First-principles data

Calculations on HfZrCu2Ga2 (P-6m2) (-1% uniaxial strain along [0001]) with r²SCAN yield a volume per atom of 16 Å^3/atom.